Simulation summary

[rev-vdW-DF2] HCl* on Si-terminated tetragonal WSi2(112) with O* preadsorbed at 14.5 nm⁻², 1.24 nm² cell (remark: the surface itself rearranges; an adsorbed state may be short-lived; only a state on top of the layer, and a chemisorbed one may have been missed; the layer has a lower arrangement that the search missed; may include a further rebuilding of the surface): length of the Cl–H bond in the adsorbed state = 1.30 Å
[PBEsol with a finer k-mesh on r²SCAN+rVV10 geometries] a shorted capacitor of polar (Pca21) Hf0.5Zr0.5O2 (001) between Mo(111) electrodes, 8 cation planes thick, ordered alloy, bcc Mo strained to fit the film, abrupt single-domain model, polarization counted from cubic fluorite (remark: the same calculation in HSE06 missed its lab check; the electrode is strained by up to 6.3%; an electrode reconstructed): Φn (P pointing away from the interface) = 1.08 eV, Φn (P pointing toward the interface) = 2.09 eV, φBp at the interface where P points from the film into the electrode = 1.97 eV
[LDA] Zn-Hf co-doped h-BN-like AlN (8.33% Zn, 8.33% Hf of cation sites), constrained to be planar, clamped to the wurtzite phase's (0001) plane at -3% biaxial strain, one quasi-random Al40Zn4Hf4N48 cell (remark: not checked against measurements): ΔE relative to the wurtzite film = 571.8 meV per formula unit
[transition-state theory on rev-vdW-DF2//r²SCAN+rVV10] bare 4H polytype SiC(11-20), etch step SF6(g) → 4 F (each on 1 Si) + SF2 (on 1 C) (SF6 breaking its S-F bond), 1.07 nm² cell (remark: not checked against measurements; a spin crossing wasn't calculated): log10 of the reaction rate per free site (s⁻¹) from the gas at 1 Torr and 250 °C = 4.3, log10 of the reaction rate per free site (s⁻¹) from the gas at 1 Torr and 600 °C = 4.0
[r2SCAN] H_O (one H in an O vacancy) in amorphous In2O3, modelled in 150-atom cells, charge +1, with H bonded to In at 1.86 Å, In at 2.35 Å, and 2.69 Å from the nearest O (remark: a learned potential made the glass; this method's wavenumbers just missed their lab check): wavenumber of the stiffest harmonic H mode = 1375 cm^-1, Bader net charge on hydrogen = -0.47 e
[HISS] V_O centre in the near-interface region of the Al2O3/4H-SiC(0001) system, 2.9 Å into the amorphous Al2O3 from interface 1, the Si face, (0001), of 4H-SiC against Al2O3, total charge +1, reaction: H in the O vacancy → the vacancy + H on a nearby anion (remark: one path at one site in one model; not checked against measurements): ETS − EIS = 2.46 eV, reverse barrier = 1.26 eV, reaction energy = 1.20 eV
[r²SCAN+rVV10] Mn atom at an interstitial site inside a suspended 2H-MoSe2 monolayer: most stable charge state for EF at midgap = 0.00 e
[r2SCAN] alpha-Al2O3 (R-3c), Y on Al's site next to a vacancy of Al, charge -3 (remark: such values missed their lab check): ΔEB(O 1s) w.r.t. perfect bulk (initial-state approx., 1 atom, 4.5 Å from defect center) = -2.13 eV, ΔEB(O 1s) w.r.t. perfect bulk (initial-state approx., 1 atom, 4.6 Å from defect center) = -1.16 eV